{"formula": "single Nb atom on Te-deficient freestanding monolayer 1H-MoTe2, one Te atom removed from the top surface", "case": "at the minimum-energy position", "xc": "r2SCAN+rVV10", "z (mid-plane of the sheet = 0) [Å]": 1.14, "Bader partial charge of niobium [e]": 0.86, "Hirshfeld magnetic moment of Nb [μB]": 0.04, "total spin magnetic moment [μB]": 1, "minimum Nb–Mo distance [Å]": 2.55, "minimum Nb–Te distance [Å]": 2.83}
{"formula": "one Ta atom on free-standing monolayer 1H-MoS2 with one S vacancy in the upper face, at 4% biaxial tension", "case": "where it lands from above", "xc": "r2SCAN+rVV10", "remark": "this method missed its lab check", "z (mid-plane of the sheet = 0) [Å]": 1.18}
{"formula": "one V atom on free-standing monolayer 1H-MoTe2 with one Te vacancy in the upper face", "case": "at the transition state for passing through", "xc": "r2SCAN+rVV10", "remark": "the top is a crossing of two electronic states", "z (mid-plane of the sheet = 0) [Å]": -3.18, "Bader partial charge of vanadium [e]": 0.88, "Hirshfeld magnetic moment of V [μB]": 3.15, "total spin magnetic moment [μB]": 3, "minimum V–Te distance [Å]": 2.65, "minimum V–Mo distance [Å]": 3.09}
{"formula": "one Cs atom on a free-standing trigonal-prismatic (1H) WSe2 monolayer missing two adjacent Se atoms from its upper face", "case": "in its adsorbed configuration, reached from the upper face", "xc": "r2SCAN+rVV10", "remark": "this method missed its lab check", "z (mid-plane of the sheet = 0) [Å]": 3.83}
{"formula": "one Ar atom on free-standing monolayer 1H-MoS2 with a vacancy of one Mo and three of its S neighbours (cut from the upper face)", "case": "at the bottom of its well within the hole", "xc": "r2SCAN+rVV10", "remark": "the defect has reconstructed, with an atom moved to another site", "perpendicular height above the median plane of the sheet [Å]": 3.51, "lateral dist. to defect center [Å]": 1.73, "AIM atomic charge q(Ar) [e]": -0.01, "shortest guest–sheet Ar–Mo distance [Å]": 4.15, "shortest guest–sheet Ar–S distance [Å]": 3.72, "pore dilation, mean in-plane movement of the nearest Mo atoms away from the guest [Å]": 0.00}
{"formula": "one Sr atom on a substrate-free 1T-PtSe2 single layer with an isolated Se vacancy in the upper atomic plane of Se", "case": "in its adsorbed configuration, reached from the upper face", "xc": "r2SCAN+rVV10", "remark": "this method missed its lab check", "z (mid-plane of the sheet = 0) [Å]": 2.08}
{"formula": "Mg adatom on free-standing 1H-MoSe2 monolayer with a MoSe_3 vacancy cut from the upper face, one Mo removed with three of its Se neighbours", "case": "adsorption minimum, atom coming from beneath the sheet", "xc": "r2SCAN+rVV10", "remark": "this method missed its lab check", "z (mid-plane of the sheet = 0) [Å]": -1.10}
{"formula": "one Kr atom on free-standing monolayer h-BN with a 16-atom hole (four rings, fused as in pyrene) whose 10 rim atoms each carry one H", "case": "the relaxed defect's two sides differ, and one is called the upper, in its physisorption well on the way in from above", "xc": "r2SCAN+rVV10", "perpendicular height above the median plane of the sheet [Å]": -1.02, "lateral dist. to defect center [Å]": 0.66, "AIM atomic charge q(Kr) [e]": 0.01, "shortest guest–sheet Kr–H distance [Å]": 3.09, "maximum atomic displacement Δr_max within the membrane [Å]": 0.09, "net magnetic moment [μB]": 0.00}
{"formula": "single Cd atom on free-standing monolayer 1H-TaS2 with one S of the top layer substituted by O", "case": "in its adsorbed configuration, reached from the upper face", "xc": "rev-vdW-DF2", "remark": "the same calculation in r2SCAN+rVV10 missed its lab check", "z (mid-plane of the sheet = 0) [Å]": 3.31}
{"formula": "single Nb atom on Se-deficient freestanding monolayer 1H-MoSe2, one Se atom removed from the top surface", "case": "at the saddle point for penetration through the sheet", "xc": "r2SCAN+rVV10", "remark": "the highest hop lies on one face, not in the crossing", "z (mid-plane of the sheet = 0) [Å]": -3.03, "Bader partial charge of niobium [e]": 0.97, "Hirshfeld magnetic moment of Nb [μB]": 2.71, "total spin magnetic moment [μB]": 5, "minimum Nb–Se distance [Å]": 2.45, "deformation energy of the sheet [eV]": 0.44}
{"formula": "one Zr atom on a substrate-free 1T-ZrS2 single layer with an isolated S vacancy in the upper atomic plane of S", "case": "at the saddle point for penetration through the sheet", "xc": "r2SCAN+rVV10", "z (mid-plane of the sheet = 0) [Å]": -1.62, "Bader partial charge of zirconium [e]": 1.52, "minimum Zr–S distance [Å]": 2.40, "minimum Zr-Zr interatomic separation [Å]": 3.10, "deformation energy of the sheet [eV]": 3.98}